Q: What does r²SCAN give for Sr2Mg3F10 [C2/m]?
A: The F 2p PDOS per atom integrated over occupied states is 5.8 and the occupied F 2p band center relative to the valence band maximum is -1.51 eV.

Q: What does r²SCAN give for BaCr2AsO10 [P-1]?
A: The elastic stiffness C24 is 1.7 GPa, the elastic stiffness C25 is 1.8 GPa, the elastic stiffness C26 is 4.8 GPa, the elastic stiffness C34 is 8.2 GPa, the elastic stiffness C35 is 6.3 GPa and the elastic stiffness C36 is -0.8 GPa.

Q: What does r²SCAN give for CrV2Te3Se [Cm]?
A: The Cr 3d PDOS per atom integrated over occupied states is 4.9, the mean energy of the filled chromium 3d states measured from the Fermi level is -2.25 eV, the V 3d PDOS per atom integrated over occupied states is 3.8, the mean energy of the filled vanadium 3d states measured from the Fermi level is -1.68 eV, the Te 5s PDOS per atom integrated over occupied states is 1.8 and the mean energy of the filled tellurium 5s states measured from the Fermi level is -11.42 eV.

Task: estimate the r²SCAN result for NpOS [P4/nmm].
Answer: Np spin moment magnitude (with SOC) 2.56 Bohr magnetons and net spin magnetic moment including spin–orbit interaction 2.86 μB per formula unit